{"formula": "N4 Ti1 V1 Zr2", "sg": "R3m", "case": "(11-20) surface, d_slab = 6.2 Å", "xc": "r2SCAN meta-GGA", "work function φ [eV]": 3.0}
{"formula": "S8 Se2 Ta1 W4", "sg": "Cm", "case": "two-dimensional (2D) nanosheet, number of layers: 1", "xc": "optB88-vdW", "work function φ [eV]": 5.8}
{"formula": "ZrCu2Zn", "sg": "Fm-3m", "case": "(110) surface, 8.7 Å film", "xc": "DFT (PBEsol)", "work function φ [eV]": 3.9}
{"formula": "C1 La4 Se3", "sg": "P2/c", "case": "(110) surface, d_slab = 10.7 Å", "xc": "DFT (PBEsol)", "work function φ [eV]": 2.6}
{"formula": "Tm", "case": "(001)-oriented film, ca. 8 Å thick, outermost thulium exchanged for zirconium", "xc": "HSE03", "remark": "doubtful", "work function φ [eV]": 3.4}
{"formula": "Al1 Co2 Ge2", "case": "(0001)-oriented film, film thickness ~9 Å, plane indexed on the ordered lattice, Sn replacing the outermost Ge atoms", "xc": "DFT (PBEsol)", "work function φ [eV]": 4.2}
{"formula": "Se1 Te3 Zr2", "case": "hafnium dopant on a zirconium site (next to 6 Te) in a sheet, sublattice concentration 1/12", "xc": "OFR2", "work function φ [eV]": 4.9}
{"formula": "Ge1 In1 Mg2 Sr1", "sg": "I4mm", "case": "(100) surface, d_slab = 9.1 Å", "xc": "MVS", "remark": "doubtful", "work function φ [eV]": 3.4}
{"formula": "InPd4Sb3", "case": "(010) film, about 11 Å thick (on the ordered crystal's own axes)", "xc": "DFT (PBEsol)", "remark": "doubtful: the cells may differ in a second way, such as a distortion that only some of them made, so their differences needn't come from the stated change", "work function φ [eV]": 4.8}
{"formula": "Hf1 S6 Sn2", "case": "bismuth dopant on a tin site in a sheet, sublattice concentration 1/8", "xc": "r2SCAN meta-GGA", "work function φ [eV]": 6.8}
{"formula": "Y2ScGaN4", "sg": "C2/m", "case": "(010) surface, 4.9 Å film", "xc": "HSE06 hybrid DFT", "remark": "doubtful: the run may have ended in a false, metastable or unconverged electronic or spin state", "work function φ [eV]": 3.7}
{"formula": "Cu1 In1 Ni2", "sg": "I-4m2", "case": "(100) surface, d_slab = 9.3 Å", "xc": "r2SCAN meta-GGA", "work function φ [eV]": 4.5}